1. hexagonal Ca1 F6 K1 Y1 (P-6): PET-MAD-S 1.6 (machine-learned potential) bulk modulus K 84 GPa